Calculated properties

compound  symmetry  system  theory  density of states within about 0.4 eV of the Fermi level [states/eV per atom]
Ga4Pd4Y3  C2/m, monoclinic  substitutional lead on the gallium site, substituted fraction x = 1/12  r2SCAN meta-GGA  0.523